First-principles data

Q: What does SG4 give for As substituting for Ge (site 1 of 5) in Ge5Si7 (space group Pm) (1 in 10) (remark: doubtful: it includes the strain energy of another functional's geometry)?
A: The substitution energy is 0.50 eV.